## Si(OSiH$_{3}$)$_{2}$F–OSiH$_{3}$ + H2O (aqueous Si–O cleavage assisted by HF, SiO$_{2}$ cluster model), 3 further explicit waters, etchant at 1 mol/L, an alternative to the lowest path found, associative path
ωB97M-V/C-PCM//B3LYP-D4 results
remark: this method missed its lab check
activation free energy at 25 °C (largest rise from the reactants or any earlier minimum): 82.4 kJ mol⁻¹

## aqueous Si(GeH$_{3}$)F$_{2}$-GeH$_{3}$ + OH⁻ reaction (Si–Ge cleavage, SiGe cluster model), 3 further explicit waters, etchant at 1 mol/L, associative path
r2SCAN-D4/SMD//B3LYP-D4 results
remark: this method missed its lab check; rough, as its top isn't a saddle; ωB97M-V's barriers for Ge and SiGe are far above those from measured etch rates
activation free energy at 25 °C (largest rise from the reactants or any earlier minimum): 37.9 kJ mol⁻¹
base-10 logarithm of the per-bond Eyring rate in s⁻¹ at 25 °C and an etchant concentration of 1 mol L⁻¹: 6.2

## aqueous cleavage of the Zn-O bond of Zn(OH)(H2O)2-OZn(OH)(H2O)2 (a cluster model of an oxide of In, Ga, Zn or Sn, such as IGZO or ITO) by F⁻, 3 further explicit waters, etchant at 1 mol/L, a path on which the metal first binds the new group
LC-ωPBE-D3(BJ)/SMD//B3LYP-D4 results
remark: this method missed its lab check; the metal has fewer neighbors than in many solids, so may react far more easily than its film; the metal may hold too few waters; ωB97M-V's barriers on metals are below measured ones; forms with a further bridge, which can be much lower, were left out
activation free energy at 25 °C (largest rise from the reactants or any earlier minimum): 33.9 kJ mol⁻¹
base-10 logarithm of the per-bond Eyring rate in s⁻¹ at 25 °C and an etchant concentration of 1 mol L⁻¹: 6.9

## aqueous cleavage of the Si-Si bond of Si(OSiH3)(SiH3)2-SiH3 (a cluster model of silicon under its native oxide) by water, 3 further explicit waters, in pure water, an alternative to the lowest path found, associative path
ωB97M-V/SMD//B3LYP-D4 results
remark: this method missed its lab check
activation free energy at 25 °C (largest rise from the reactants or any earlier minimum): 117.8 kJ mol⁻¹

## the aqueous oxidation of the Si-Si bond of SiH2(OH)-SiH2F (a cluster model of silicon) by H2O2, 3 further explicit waters, etchant at 1 mol/L, multistep oxidation
DLPNO-CCSD(T)/CBS//B3LYP-D4 plus ωB97M-V/SMD solvation results
remark: this method missed its lab check
activation free energy at 25 °C (largest rise from the reactants or any earlier minimum): 72.0 kJ mol⁻¹
base-10 logarithm of the per-bond Eyring rate in s⁻¹ at 25 °C and an etchant concentration of 1 mol L⁻¹: 0.2

## reaction of Si(OH)$_{2}$F–OSi(OH)$_{3}$ (model compound for SiO$_{2}$) with H$_{3}$PO$_{4}$ and the H$_{3}$O⁺ ion that cleaves the Si–O linkage in water, 3 further explicit waters, etchant at 1 mol/L, its parts already together, associative path
ωB97M-V/SMD//B3LYP-D4 results
remark: this method missed its lab check
activation free energy at 25 °C (largest rise from the reactants or any earlier minimum): 55.3 kJ mol⁻¹
log10 of the Eyring rate constant per bond (s⁻¹) at 25 °C and 1 M preassociated etchant: 3.1

## Si-H bond cleavage in SiH$_{2}$(GeH$_{3}$)-H (a cluster model of SiGe) by F⁻ in aqueous solution, 3 further explicit waters, etchant at 1 mol/L, associative path
ωB97M-V/SMD//B3LYP-D4 results
remark: this method missed its lab check
activation free energy at 25 °C (largest rise from the reactants or any earlier minimum): 115.9 kJ mol⁻¹
base-10 logarithm of the per-bond Eyring rate in s⁻¹ at 25 °C and an etchant concentration of 1 mol L⁻¹: -7.5
log10 of the dilute-limit bimolecular TST rate constant per bond in M⁻¹ s⁻¹ at 25 °C: -7.5

## nucleophilic cleavage by F⁻ of the Si–N bond in the Si(OH)$_{3}$-NH$_{2}$ cluster model of Si3N4 in aqueous media, 4 further explicit waters, etchant at 1 mol/L, associative path
PBE0-D3(BJ)/SMD//B3LYP-D4 results
remark: this method missed its lab check; ωB97M-V's Si-N barriers are far below those from measured etch rates
activation free energy at 25 °C (largest rise from the reactants or any earlier minimum): 43.6 kJ mol⁻¹
base-10 logarithm of the per-bond Eyring rate in s⁻¹ at 25 °C and an etchant concentration of 1 mol L⁻¹: 5.2

## aqueous cleavage of the Si-C bond of Si(OH)3-CH2OH (a cluster model of a low-k film, as made or after a plasma) by HF, 3 further explicit waters, etchant at 1 mol/L, an alternative to the lowest path found, associative path
ωB97M-V/C-PCM//B3LYP-D4 results
remark: this method missed its lab check
activation free energy at 25 °C (largest rise from the reactants or any earlier minimum): 159.1 kJ mol⁻¹

## the aqueous cleavage of the Si-N bond of Si(OH)3-NHSiF3 (a cluster model of silicon nitride) by F⁻, 3 further explicit waters, etchant at 1 mol/L, associative path
ωB97M-V/C-PCM//B3LYP-D4 results
remark: this method missed its lab check; ωB97M-V's Si-N barriers are far below those from measured etch rates
activation free energy at 25 °C (largest rise from the reactants or any earlier minimum): 64.2 kJ mol⁻¹
base-10 logarithm of the per-bond Eyring rate in s⁻¹ at 25 °C and an etchant concentration of 1 mol L⁻¹: 1.5

## scission of the Si–O bond in the borosilicate glass model cluster SiF$_{3}$-OB(OH)$_{2}$ by aqueous HF$_{2}$⁻, 3 further explicit waters, etchant at 1 mol/L, a second alternative to the lowest path found, associative path
LC-ωPBE-D3(BJ)/SMD//B3LYP-D4 results
remark: this method missed its lab check; rough, as a constrained structure stands in for a saddle
activation free energy at 25 °C (largest rise from the reactants or any earlier minimum): 23.7 kJ mol⁻¹

## neutral hydrolysis of the SiHF-Si backbond in water on an edge of the H-capped Si10 cage model of Si(100), 3 further explicit waters, in pure water, associative path
r2SCAN-D4/SMD//B3LYP-D4 results
remark: this method missed its lab check
activation free energy at 25 °C (largest rise from the reactants or any earlier minimum): 71.6 kJ mol⁻¹
log10 of the per-bond transition state theory rate in s⁻¹ at 25 °C in pure H2O: 0.3

## aqueous HF + H$_{3}$O⁺ etch step on SiN_x (cage cluster Si$_{4}$(NH)$_{6}$, Si-N bond broken at corner SiF-NH, other corners H-passivated), 3 further explicit waters, etchant at 1 mol/L, its parts already together, associative path
ωB97M-V/SMD//B3LYP-D4 results
remark: this method missed its lab check; ωB97M-V's Si-N barriers are far below those from measured etch rates
activation free energy at 25 °C (largest rise from the reactants or any earlier minimum): 11.8 kJ mol⁻¹
log10 of the Eyring rate constant per bond (s⁻¹) at 25 °C and 1 M preassociated etchant: 10.7

## aqueous cleavage of the Zn-O bond of Zn(OH)(H2O)2-OGa(OH)2(H2O) (a cluster model of an oxide of In, Ga, Zn or Sn, such as IGZO or ITO) by water, 3 further explicit waters, in pure water, hydrolysis
ωB97M-V/C-PCM//B3LYP-D4 results
remark: this method missed its lab check; the metal has fewer neighbors than in many solids, so may react far more easily than its film; the metal may hold too few waters; ωB97M-V's barriers on metals are below measured ones; forms with a further bridge, which can be much lower, were left out
activation free energy at 25 °C (largest rise from the reactants or any earlier minimum): 38.3 kJ mol⁻¹
log10 of the per-bond transition state theory rate in s⁻¹ at 25 °C in pure H2O: 6.1

## aqueous cleavage of the Si-O bond of Si(OPO(OH)2)(OSiH3)2-OSiH3 (a cluster model of SiO2) by HF2⁻, 3 further explicit waters, etchant at 1 mol/L, an alternative to the lowest path found, associative path
LC-ωPBE-D3(BJ)/SMD//B3LYP-D4 results
remark: this method missed its lab check
activation free energy at 25 °C (largest rise from the reactants or any earlier minimum): 32.2 kJ mol⁻¹

## cleavage of the Si–N bond in the silicon nitride model cluster Si(NH$_{2}$)$_{3}$-N(SiH$_{3}$)$_{2}$ by aqueous OH⁻ in the presence of N(CH$_{3}$)$_{4}$⁺, 3 further explicit waters, etchant at 1 mol/L, its parts already together, associative path
LC-ωPBE-D3(BJ)/SMD//B3LYP-D4 results
remark: this method missed its lab check; ωB97M-V's Si-N barriers are far below those from measured etch rates
activation free energy at 25 °C (largest rise from the reactants or any earlier minimum): 64.5 kJ mol⁻¹
log10 of the Eyring rate constant per bond (s⁻¹) at 25 °C and 1 M preassociated etchant: 1.5